First-principles data

crystal; space group; system; functional; remark; result
clean (111)-oriented platinum surface; -; one impact of a neutral 4 eV Xe atom, incident axis tilted 45° from the surface normal, two top-layer Pt atoms 1.09 and 1.00 Å off axis, slab T = 0 K, at the time step of largest force on the projectile; RPBE on r2SCAN geometries; "not checked against measurements; one trajectory, not a mean"; potential energy (relative to the slab at rest and the projectile far away) 2.57 eV
amorphous SiO2 of ordinary density, built by bond switching; -; one He atom, at one cell's bottleneck, in a ring of 7 Si and 7 O atoms, centred 2.42 Å from the nearest atom of the undisturbed glass, closest contact He to O 2.46 Å; r2SCAN on r2SCAN+rVV10 geometries; "the same calculation in r2SCAN+rVV10 missed its lab check on average over such films; the glass is a bond-switching model"; "barrier to permeation (highest point of the easiest path through the glass, relative to the free gas) 0.14 eV; barrier to diffusion (highest point of the easiest path through the glass, relative to the lowest site) 0.14 eV"
a free-standing (011) film of 8 cation layers cut from polar orthorhombic (Pca21) ZrO2; -; polar axis c, with 2 × (OH⁻ added on the positive face and H⁺ added on the negative face) per 38 Å² cell; LDA on r2SCAN+rVV10 geometries; not checked against measurements; energy of the crystal that it was cut from relative to the bulk monoclinic (P21/c) phase 40.1 meV per cation
Si–H bond rupture in aqueous medium with F⁻ as the etching species (SiGe represented by the cluster Si(GeH₃)₂(OH)–H); -; 3 extra explicit H2O, [etchant] = 1 M, associative pathway; ωB97M-V/SMD//B3LYP-D4; "this method missed its lab check; no saddle was found, so a constrained structure stands in for it"; Gibbs energy of the second transition state relative to the separated reactants (Si-H breaks, 25 °C) 88.0 kJ/mol
rock-salt MgO; -; Oᵢ center, charge-state-specific ground-state geometry; DFT-r2SCAN; not checked against measurements; "relaxation volume (charge -2, Fermi level at the valence band top) 28.5 Å³; relaxation volume (charge -2, Fermi level at the conduction band bottom) 8.9 Å³; slope of the formation energy with tensile biaxial strain in the (001) plane (charge -2, Fermi level at the valence band top) -412 meV/%; slope of the formation energy with tensile strain under uniaxial stress along [110] (charge -2, Fermi level at the valence band top) -196 meV/%"
orthorhombic WGe₂; Pnma, No. 62; DFT-r2SCAN optimised structure, b_0 < a_0 < c_0; r2SCAN+SOC; -; "product ρλ of resistivity and mean free path (constant mean free path, along a) 107 ×10⁻¹⁶ Ω m²; product ρλ of resistivity and mean free path (constant mean free path, along b) 67.5 ×10⁻¹⁶ Ω m²; product ρλ of resistivity and mean free path (constant mean free path, along c) 87.7 ×10⁻¹⁶ Ω m²; product ρλ of resistivity and mean free path (constant mean free path, from the conductivity's mean over directions) 84.4 ×10⁻¹⁶ Ω m²"
Ge:In (Fd-3m, [In] = 8.1×10²⁰ cm⁻³, 1.85% of Ge sites); -; periodic array of neutral dopants, at the undoped r2SCAN lattice, conduction band edge taken at L; DFT-r2SCAN; not checked against measurements; change from spin-orbit coupling in the Fermi level's depth in the band (undoped host with as many holes in rigid bands) 0.090 eV
first intermediate in the aqueous cleavage of the Ge-O bond of GeF3-OSiH3 (a cluster model of SiGe's oxide) by H2O2 (keeping its O-O bond); -; "3 further explicit waters, etchant at 1 mol/L, associative path; at this point: adduct"; ωB97M-V/SMD//B3LYP-D4; -; "Ge-O Wiberg bond order (bond to the leaving group) 0.69; intrinsic atomic orbital charge on the central Ge 1.85 e; intrinsic atomic orbital charge on the leaving O -0.96 e"
wurtzite AlN; P6₃mc, No. 186; C_Al center, charge state 0, 1 unpaired spin, C displaced from the lattice site, defect density 1e20 cm⁻³; r2SCAN + T-matrix and Boltzmann transport; "this method missed its lab check; leaves out scattering by the defect's spin or reorientation"; "mean phonon-defect scattering rate from the mass change alone (2 THz) 0.033 ns⁻¹; mean phonon-defect scattering rate from the mass change alone (3 THz) 0.16 ns⁻¹; mean phonon-defect scattering rate from the mass change alone (4 THz) 0.51 ns⁻¹; mean phonon-defect scattering rate from the mass change alone (6 THz) 2.7 ns⁻¹; mean phonon-defect scattering rate from the mass change alone (8 THz) 15 ns⁻¹; mean phonon-defect scattering rate from the mass change alone (12 THz) 57 ns⁻¹"
Si(100)-(2×1), with one H on each dimer atom; -; "band of the antisymmetric deformation of CH3 bonded to C (mixed with the scissor of CH2 bonded to C and N; antisymmetric deformation of CH3 bonded to N; 7 modes per cell) at the reacting site after the step Si-H* + Hf(NEtMe)4 → Si-Hf(NEtMe)3* + HNEtMe, 1.2 nm² cell"; DFT-PBEsol; "not checked against measurements; the product may have lower forms; rough, from few k-points"; infrared intensity (per cell, summed over both in-plane directions) 100 km/mol
amorphous form of Ga₂O₃; -; "O atom (bonded to 3 Ga; 3.95 Å from the defect) at interstitial H (charge -1; as H on metal; nearest metals Ga at 1.5 Å, Ga at 1.9 Å, Ga at 2.9 Å, Ga at 3.2 Å and Ga at 3.3 Å)"; LAK on r2SCAN geometries; "such values missed their lab check; a learned potential made the glass; usually not the lowest form at this charge"; quadrupole coupling C_Q of ¹⁷O 5.60 MHz
β-ZrF4(100) with one added ZrF4 unit; -; reaction Zr* + 4 F* + 3 Hhfac(g) → ZrF(hfac)3(g) + 3 HF(g) at the added Zr atom (originally bonded to 6 F), 1.54 nm² cell; ωB97M-V//r2SCAN+rVV10; r2SCAN+rVV10 missed its lab check on which materials etch; overall reaction energy per atom removed 1.41 eV